Computed values

keithconnite (Pd20Te7), Zn replacing Pd (site 3 of 4), sublattice concentration 1/20 / r2SCAN+SOC (remark: doubtful: it includes the strain energy of another functional's geometry) / substitution energy 0.1 eV
orthorhombic GaInMgO4 in Imma, Si replacing In, sublattice concentration 1/4 / HSE (remark: doubtful: it includes the strain energy of another functional's geometry) / substitution energy -1.0 eV
hexagonal ZrHfN2 in P-6m2, W replacing Zr, sublattice concentration 1/9 / GGA-PBEsol / substitution energy 3.3 eV
L12 Cu3Pd, Y replacing Pd, sublattice concentration 1/8 / TM (remark: doubtful: it includes the strain energy of another functional's geometry) / substitution energy 0.9 eV
Y2ZnO4 in C2/m, Hf substituting for Y (site 2 of 2), 1 in 8 / r²SCAN (remark: doubtful: two programs disagree under PBEsol) / substitution energy 0.9 eV
Ti2InN in P63/mmc, Mg substituting for In, 1 in 8 / HSE / substitution energy 0.3 eV
orthorhombic Mg2OS in Pmmn, As replacing S, sublattice concentration 1/8 / HSE / substitution energy 3.4 eV
WC-type tantalum(III) nitride, Zn replacing Ta, sublattice concentration 1/18 / PET-OMAD-S (machine-learned potential) / substitution energy 3.0 eV
L-Mg2NF, P replacing N, sublattice concentration 1/10 / HSE / substitution energy 2.2 eV
orthorhombic HfCuTlS3 in Cmcm, Ta replacing Hf, sublattice concentration 1/6 / SevenNet-l3i5 (machine-learned potential) / substitution energy 1.9 eV
Nb3Si2 in P4/mbm, Re substituting for Si, 1 in 12 / GGA-PBEsol / substitution energy 2.6 eV
double perovskite strontium aluminum tantalate in Fm-3m, Pd replacing Al, sublattice concentration 1/4 / HSE (remark: doubtful: it includes the strain energy of another functional's geometry) / substitution energy 8.6 eV
cubic PtTi3 in Pm-3n, Ir replacing Ti, sublattice concentration 1/24 / MS1 (remark: doubtful: it includes the strain energy of another functional's geometry) / substitution energy -1.3 eV
orthorhombic Al6Fe in Cmcm, Cd replacing Al (site 1 of 3), sublattice concentration 1/24 / r2SCAN-L (remark: doubtful: it includes the strain energy of another functional's geometry) / substitution energy 0.9 eV
La2Ir4CuP3 in P-4m2, Sb substituting for P (5-fold site), 1 in 9 / PET-OMat-S (machine-learned potential) / substitution energy 1.2 eV
rhombohedral TaLi7O6 in R3, Mn replacing Li (site 1 of 3), sublattice concentration 1/14 / HSE (remark: doubtful: it includes the strain energy of another functional's geometry) / substitution energy 3.3 eV
rhombohedral Zn2AgMg4Sr in R-3m, Cd replacing Ag, sublattice concentration 1/4 / HSE / substitution energy 0.2 eV
rhombohedral RuScSr2O6 in R-3, F replacing O, sublattice concentration 1/18 / SevenNet-0 (machine-learned potential) (remark: not the ground state) / substitution energy -1.3 eV
hexagonal Zn3La4Si5 in P-6m2, Ga replacing Zn (site 1 of 2), sublattice concentration 1/9 / PET-OMAD-S (machine-learned potential) / substitution energy -0.3 eV
orthorhombic Cu4La2MgSi3 in C222, Al replacing Si (5-fold site), sublattice concentration 1/9 / LDA (remark: doubtful: it includes the strain energy of another functional's geometry) / substitution energy 0.6 eV
triclinic SnCsTe2S in P-1, Sb replacing S, sublattice concentration 1/6 / GGA-PBEsol / substitution energy 1.7 eV
orthorhombic Nb2TaN3 in Imm2, W replacing Nb (site 2 of 2), sublattice concentration 1/8 / r2SCAN+D3(BJ) / substitution energy 1.9 eV
La2ScIr4Sb3 in C222, Cu substituting for Ir (site 1 of 3), 1 in 12 / optB86b-vdW (remark: doubtful: it includes the strain energy of another functional's geometry) / substitution energy 0.2 eV
delafossite CuAlO2 in R-3m, Se substituting for Al, 1 in 7 / r²SCAN / substitution energy 10.5 eV